orthorhombic MoO3 (Cmcm)
functional: DFT (r2SCAN)
electronic part of the relative permittivity (εel): 5.19
experiment: MoO3 (Pnma): electronic permittivity 5.31

orthorhombic FeP4 (C2221)
functional: DFT (r2SCAN)
electronic part of the relative permittivity (εel): 17.28
lowest optical phonon frequency: 176 cm⁻¹
maximum zone-center phonon frequency with LO-TO splitting: 527 cm⁻¹
average Born effective charge of Fe: -5.84 e
refractive index for light polarised along the slowest principal axis: 4.24

rhombohedral BC3Lu3O12 (R-3c)
functional: DFT (r2SCAN)
electronic part of the relative permittivity (εel): 2.88
frequency of the lowest-lying optic mode at the zone centre: -47 cm⁻¹
maximum zone-center phonon frequency with LO-TO splitting: 1619 cm⁻¹

monoclinic S3Ti (P21/m)
functional: DFT (r2SCAN)
electronic part of the relative permittivity (εel): 9.12
lowest optical phonon frequency: 82 cm⁻¹
maximum zone-center phonon frequency with LO-TO splitting: 573 cm⁻¹
refractive index for light polarised along the slowest principal axis: 3.51
max. principal BEC of Ti: 5.75 e